Computed values

With rev-vdW-DF2, we obtain for HCl adsorbed on Ru(0001) precovered with 6.9 Cl per nm² (1.02 nm² cell) (remark: an adsorbed state may be short-lived) a d_Cl–H of the adsorbed species of 1.31 Å. Calculations on HCl on Cl-covered, Si-terminated TiSi₂(111) (C54 phase, Cl coverage 7.3 nm⁻²) (surface cell area 1.36 nm²) with rev-vdW-DF2 (remark: the surface itself rearranges; the layer rearranges into a lower form than its reference; the layer has a lower arrangement that the search missed; may include a further rebuilding of the surface) yield a d_Cl–H of the adsorbed species of 1.31 Å. With rev-vdW-DF2, we obtain for adsorbed HCl on Si-terminated tetragonal MoSi₂(112) a d_Cl–H of the adsorbed species of 1.31 Å. With rev-vdW-DF2, we obtain for HCl(ads) on (Co,Si)-terminated CoSi(100) (Si precoverage = 16.2 atoms/nm²) (surface cell area 1.17 nm²) (remark: the surface itself rearranges; the layer rearranges into a lower form than its reference; the layer is metastable) a d_Cl–H of the adsorbed species of 1.33 Å. Calculations on HCl on the Ni/Si-terminated (111) surface of NiSi with rev-vdW-DF2 yield a d_Cl–H of the adsorbed species of 1.32 Å. Calculations on HCl on the Al/Ni-terminated (110) surface of NiAl with rev-vdW-DF2 yield a d_Cl–H of the adsorbed species of 1.32 Å.